Simulation summary

formula, space group, system, functional, remark, result
amorphous Al₂O₃ surface with F at an areal density of 7.2 atoms/nm², -, "surface F atom (bonded to 2 Al; 2.4 Å below the adsorbate-free surface's top heavy atom) beside reacted BCl3 (split into BCl2 (on O) and Cl (on Al)), 0.90 nm⁻² coverage", r2SCAN on r2SCAN+rVV10 geometries, "one small patch, and a learned potential made the glass; the surface is metastable, as it has a lower form; other products may be lower", "atoms-in-molecules (AIM) charge on F in the ground state -0.90 e; F Bader charge (core-hole state, incl. hole charge) -0.08 e"
α-In₂Se₃-type In₂S₃ monolayer, -, "biaxially strained by -2%, homogeneous polarization reversal with the lattice clamped", r2SCAN+rVV10, not checked against measurements; rough, barrier out of a deeper well on the path 97 meV per 5-atom cell
β-phase Si₃N₄(101̄0) with 4.5 NH₂ and 4.5 NH per square nanometre and HCl adsorbed on it, -, "coverage 0.76 per nm², reacted: split into Cl (unbound) and H (on N), 1 Cl-H bond opened", HSE06-D3//r2SCAN+rVV10, not checked against measurements; other products may be lower, reactive adsorption energy relative to the gas-phase molecule (negative = exothermic) -1.58 eV
hexagonal ruthenium metal (Ru), #194, Ca on Ru's site at the coherent twin boundary on (10-12), RPBE on r2SCAN geometries, not checked against measurements; the reference site may not be converged, "segregation energy E_seg at the fault-plane site with the smaller atomic volume, negative if segregation is favourable 0.302 eV; ΔE_seg (most favorable site near the fault, negative = segregation favored) -1.295 eV"